Calculated properties

compound & space group & system & theory & high-frequency dielectric constant in the independent-particle approximation with spin-orbit coupling \\
\hline
rhombohedral double perovskite Ba$_{2}$BiTaO$_{6}$ & - & gap: HSE06, wavelength: 589, thickness: 500 & PBE with spin-orbit coupling, by independent particles and with the shift to HSE06's gap & 5.35 \\
I6 Pb1 Te1 & R3 & gap: HSE06, wavelength: 589, thickness: 500 & PBE with spin-orbit coupling, by independent particles and with the shift to HSE06's gap & 9.39 \\
NiGe2Se4 & P2/m & gap: HSE06, wavelength: 1550, thickness: 500 & PBE with spin-orbit coupling, by independent particles and with the shift to HSE06's gap & 9.15 \\
cubic antiperovskite Mg$_{3}$SbN & - & gap: HSE06, wavelength: 589, thickness: 500 & PBE with spin-orbit coupling, by independent particles and with the shift to HSE06's gap & 11.52 \\
RbH2IBr2 & Cm & gap: HSE06, wavelength: 589, thickness: 500 & PBE with spin-orbit coupling, by independent particles and with the shift to HSE06's gap & 3.16 \\
Ba2 Lu1 O6 Sb1 & Fm$\bar{3}$m & gap: HSE06, wavelength: 266, thickness: 500 & PBE with spin-orbit coupling, by independent particles and with the shift to HSE06's gap & 3.96 \\